mBEEF run on rhombohedral Hf2Nb2VC5 [R-3m, #166], neutral Va_Hf center, 40-atom simulation cell, with respect to the elemental phases (remark: doubtful: it includes the strain energy of another functional's geometry) finished: formation enthalpy = 7.74 eV
mBEEF run on triclinic La3Pt3Ge [P-1, #2], neutral Vac_La center (7-fold site), 28-atom simulation cell, with respect to the elemental phases (remark: doubtful: it includes the strain energy of another functional's geometry) finished: formation enthalpy = 3.06 eV
DFT-PBEsol run on MnGeO3 [Cmcm], neutral Ge-on-Mn antisite, 30-atom cell, from the pure elements (remark: not the ground state) finished: formation enthalpy = 0.80 eV
PET-MAD-S 1.6 (machine-learned potential) run on cubic PtBiSb [P2_13, #198], neutral Bi_Pt center, 24-atom simulation cell, with respect to the elemental phases finished: formation enthalpy = 2.71 eV
DFT-r2SCAN run on Ta2V3Sn [P63/mmc], neutral H interstitial, 36-atom cell, from the pure elements finished: formation enthalpy = -0.70 eV
MACE-MPA-0 (machine-learned potential) run on orthorhombic Zn7SSe6 [Imm2, #44], neutral Vac_Zn center (site 4 of 4), 28-atom simulation cell, with respect to the elemental phases finished: formation enthalpy = 2.79 eV
DFT-PBEsol run on tetragonal HgS [P4_2/mnm, #136], neutral Vac_S center, supercell of 32 atoms, under mercury-rich conditions finished: formation enthalpy = 1.04 eV
DFT-r2SCAN run on tetragonal La3Si2N3O4 [I-4m2, #119], neutral Vac_N center (site 1 of 2), 48-atom simulation cell, with respect to the elemental phases finished: formation enthalpy = 3.26 eV
optB88-vdW run on monoclinic ZrTa5Mo6 [C2/m, #12], neutral Vac_Ta center (site 3 of 3), 24-atom simulation cell, with respect to the elemental phases (remark: doubtful: it includes the strain energy of another functional's geometry) finished: formation enthalpy = 4.51 eV
DFT-r2SCAN run on orthorhombic ordered PbSe0.25Te0.75 [Pmmm, #47], neutral Vac_Pb center (site 3 of 3), 32-atom simulation cell, with respect to the elemental phases (remark: doubtful) finished: formation enthalpy = 2.32 eV
DFT-r2SCAN run on Sc4S3 [Cmmm], neutral S vacancy (site 1 of 2), 28-atom cell, Sc-rich finished: formation enthalpy = 0.74 eV
DFT-r2SCAN run on tetragonal PtAu [P4/nmm, #129], neutral Vac_Pt center, supercell of 36 atoms, under platinum-rich conditions finished: formation enthalpy = 0.88 eV
DFT-PBEsol run on ScIn6AlN8 [C2/m], neutral In vacancy (site 2 of 3), 32-atom cell, from the pure elements (remark: doubtful) finished: formation enthalpy = 4.45 eV
DFT-HSE06 run on tetragonal Ba2MgAl3Ge4 [P-4m2, #115], neutral Vac_Ge center (site 3 of 3), 30-atom simulation cell, with respect to the elemental phases (remark: doubtful: it includes the strain energy of another functional's geometry) finished: formation enthalpy = 2.20 eV
DFT-PBEsol run on Ti4TaNb3C8 [C2/m], neutral Ta-on-Ti antisite (site 1 of 2), 48-atom cell, from the pure elements finished: formation enthalpy = 0.43 eV
DFT-r2SCAN run on FeSi-type TcSi, neutral Vac_Si center, supercell of 32 atoms, under technetium-rich conditions finished: formation enthalpy = 2.19 eV
DFT-PBEsol run on SrMg2Au4Al [R-3m], neutral Mg vacancy, 32-atom cell, from the pure elements finished: formation enthalpy = 1.44 eV
DFT (LDA) run on monoclinic La2YScO6 [Pm, #6], neutral Vac_O center (site 6 of 6), 30-atom simulation cell, with respect to the elemental phases (remark: doubtful: it includes the strain energy of another functional's geometry) finished: formation enthalpy = 6.67 eV
DFT-PBEsol run on rhombohedral SrSc2FeO6 [R-3, #148], neutral Vac_Sc center, 30-atom simulation cell, with respect to the elemental phases finished: formation enthalpy = 6.91 eV
DFT-r2SCAN run on tetragonal Sr2CaCu2 [P4/mbm, #127], neutral Vac_Cu center, 30-atom simulation cell, with respect to the elemental phases finished: formation enthalpy = 0.32 eV
DFT-PBEsol run on Sc5Rh2Au [Fmmm], neutral Au vacancy, 32-atom cell, from the pure elements finished: formation enthalpy = 2.84 eV
DFT-HSE06 run on cubic Co3Si [Fm-3m, #225], neutral Vac_Si center, supercell of 32 atoms, under cobalt-rich conditions (remark: doubtful: it includes the strain energy of another functional's geometry) finished: formation enthalpy = 0.16 eV
DFT-HSE06 run on hexagonal Hf4GaSnN2 [P-6m2, #187], neutral O_i center, 32-atom simulation cell, with respect to the elemental phases (remark: doubtful: it includes the strain energy of another functional's geometry) finished: formation enthalpy = -2.79 eV
DFT-HSE06 run on monoclinic Sc4In3AlN8 [Pm, #6], neutral Al_In center (site 2 of 3), 32-atom simulation cell, with respect to the elemental phases (remark: doubtful: it includes the strain energy of another functional's geometry) finished: formation enthalpy = -2.30 eV
DFT-r2SCAN run on hexagonal YCu3Al2 [P6/mmm, #191], neutral Vac_Al center, 54-atom simulation cell, with respect to the elemental phases finished: formation enthalpy = 1.87 eV
DFT-HSE06 run on monoclinic CaMg2Al2N4 [Cm, #8], neutral Vac_Mg center (3-fold site), 27-atom simulation cell, with respect to the elemental phases (remark: doubtful: it includes the strain energy of another functional's geometry) finished: formation enthalpy = 5.60 eV
DFT-HSE06 run on tetragonal Sr2PdCu4Sb3 [P-4m2, #115], neutral Ar_i center, 30-atom simulation cell, with respect to the elemental phases (remark: doubtful: it includes the strain energy of another functional's geometry) finished: formation enthalpy = 4.00 eV
DFT-PBEsol run on tetragonal TiPd8 [I4/mmm, #139], neutral N_i center, supercell of 27 atoms, under palladium-rich conditions finished: formation enthalpy = 0.66 eV
DFT (LDA) run on Hf2Sn2S5Te3 [Cm], neutral Sn interstitial, 36-atom cell, from the pure elements (remark: doubtful: it includes the strain energy of another functional's geometry) finished: formation enthalpy = -0.80 eV
DFT-r2SCAN run on hexagonal VMoIr6 [P-6m2, #187], neutral O_i center, 24-atom simulation cell, with respect to the elemental phases finished: formation enthalpy = 1.75 eV
PET-OMat-S (machine-learned potential) run on trigonal Sc3Rh2PdGa3 [P31m, #157], neutral Sc_Ga center, 27-atom simulation cell, with respect to the elemental phases finished: formation enthalpy = 0.43 eV
DFT-PBEsol run on cubic RhPd3 [Pm-3m, #221], neutral H_i center, supercell of 32 atoms, under palladium-rich conditions finished: formation enthalpy = -0.18 eV